Simulation summary

With r2SCAN+rVV10 with HSE06 band edges, we obtain for a Nb_Te center in monoclinic PtTeSe4 in C2/m (at the allowed chemical potentials that minimize its formation energy) a formation energy with the Fermi level at midgap of 0.87 eV.
With r2SCAN+rVV10 with HSE06 band edges, we obtain for an Al_Mg center in tetragonal ordered Mg0.5Zn0.5Te in P-4m2 (at the allowed chemical potentials that minimize its formation energy) (remark: further charges may be stable) a formation energy with the Fermi level at midgap of 0.02 eV.